CuRuNb2 (P4/mmm) was studied in r2SCAN meta-GGA (remark: without LO-TO splitting), where its maximum zone-center phonon frequency (no LO-TO splitting) equals 259 1/cm.